DFT results

| Compound | System | Functional | Remark | Result |
|---|---|---|---|---|
| gas-phase reaction Mn(MeCp)(CO)3 + NH3 → Mn(NH2)(CO)3 + MeCpH | - | ωB97M(2)//PBE0-D3(BJ) | not checked against measurements; far from the other functionals | reaction enthalpy at 298 K 313.4 kJ/mol |
| CoCl$_2$ + CH$_3$ → CoCl + CH$_3$Cl (abstraction, gas phase) | - | PW6B95-D3(BJ)//ωB97X-D3(BJ) | the same calculation in ωB97M-V missed its lab check on transition metals' reaction enthalpies | enthalpy of reaction at 298 K 40.0 kJ/mol |
| gas-phase reaction Sb(OiPr)3 → SbH(OiPr)2 + Me2CO | - | r2SCAN-D4//PBE0-D3(BJ) | not checked against measurements | reaction enthalpy at 298 K 107.6 kJ/mol |
| gas-phase H$_2$ oxidative addition to the (acac)Rh fragment giving (acac)RhH$_2$ | acac: acetylacetonate | ωB97M-V//ωB97X-D3(BJ) | this method missed its lab check on transition metals' reaction enthalpies; a ground state's spin is unsure; a species has a lower, rearranged form | enthalpy of reaction at 298 K -64.7 kJ/mol; ΔG$_r$ at 1 bar and 100 °C -18.7 kJ/mol; ΔG$_r$ at 1 bar and 200 °C -6.2 kJ/mol; ΔG$_r$ at 1 bar and 300 °C 6.4 kJ/mol; ΔG$_r$ at 1 bar and 400 °C 19.0 kJ/mol |
| gas-phase silylation reaction WOCl$_4$ + SiH$_2$Cl$_2$ → WO(SiHCl$_2$)Cl$_3$ + HCl | - | PW6B95-D3(BJ)//ωB97X-D3(BJ) | not checked against measurements | enthalpy of reaction at 298 K 60.9 kJ/mol |
| gas-phase reaction GeH4 + HF → GeH3F + H2 | - | ωB97M-V//PBE0-D3(BJ) | - | reaction enthalpy at 298 K -37.5 kJ/mol; ΔG (298 K, 1 bar) -35 kJ/mol; ΔG (500 K, 1 bar) -34 kJ/mol; ΔG (700 K, 1 bar) -33 kJ/mol |
| gas-phase reaction AlCp → Al + Cp | - | ωB97M-V//PBE0-D3(BJ) | not checked against measurements | reaction enthalpy at 298 K 403.8 kJ/mol |
| insertion reaction Al(CH$_3$)$_2$Cl + SiF$_2$ → Al(SiF$_2$CH$_3$)(CH$_3$)Cl in the gas phase | - | PW6B95-D3(BJ)//ωB97X-D3(BJ) | - | enthalpy of reaction at 298 K -129.0 kJ/mol |
| gas-phase reaction Be(OEt)2 → Be(OH)(OEt) + C2H4 | - | r2SCAN-D4//PBE0-D3(BJ) | not checked against measurements | reaction enthalpy at 298 K 57.9 kJ/mol |
| the gas-phase silylation Hf(N(CH3)2)4 + SiH4 → Hf(N(CH3)2)3(SiH3) + HN(CH3)2 | - | ωB97M-V//ωB97X-D3(BJ) | not checked against measurements | enthalpy of reaction at 298 K 85.2 kJ/mol; ΔG$_r$ at 1 bar and 100 °C 76.1 kJ/mol; ΔG$_r$ at 1 bar and 200 °C 72.9 kJ/mol; ΔG$_r$ at 1 bar and 300 °C 69.6 kJ/mol; ΔG$_r$ at 1 bar and 400 °C 66.2 kJ/mol |
| gas-phase reaction Al(N(CH3)2)2(dmap) → Al(N(CH3)2)(dmap) + N(CH3)2 | dmap: 1-dimethylamino-2-propoxide | ωB97M(2)//PBE0-D3(BJ) | not checked against measurements | reaction enthalpy at 298 K 400.3 kJ/mol |
| the gas-phase reaction SiHCl3 → SiCl3 + H | - | CCSD(T)//PBE0-D3(BJ) | not checked against measurements | reaction enthalpy at 298 K 388.1 kJ/mol |
| gas-phase reaction Ga(tBu)3 + H2O → Ga(tBu)2(OH) + isobutane | - | CCSD(T)//PBE0-D3(BJ) | not checked against measurements | reaction enthalpy at 298 K -105.2 kJ/mol |
| the gas-phase reaction SiCl(CH3)3 + Si(OH)3(Si(OH)3) → Si(CH3)3(Si(OH)3) + SiCl(OH)3 | second reactant: a molecular model of an oxygen vacancy, which is an Si-Si bond; surface modeled: silica | ωB97M-V//ωB97X-D3(BJ) | not checked against measurements | enthalpy of reaction at 298 K 10.0 kJ/mol; ΔG$_r$ at 1 bar and 100 °C 0.6 kJ/mol; ΔG$_r$ at 1 bar and 200 °C -1.6 kJ/mol; ΔG$_r$ at 1 bar and 300 °C -3.7 kJ/mol; ΔG$_r$ at 1 bar and 400 °C -5.7 kJ/mol |
| gas-phase reaction Ti(iBu)(OMe)3 → TiH(OMe)3 + Me2C=CH2 | - | CCSD(T)//PBE0-D3(BJ) | not checked against measurements | reaction enthalpy at 298 K 109.7 kJ/mol |
| bimolecular gas-phase addition step NH$_3$ + RuOF$_4$ → Ru(NH$_2$)(OH)F$_4$ | - | PW6B95-D3(BJ)//ωB97X-D3(BJ) | not checked against measurements; spin-contaminated | enthalpy of reaction at 298 K -19.8 kJ/mol |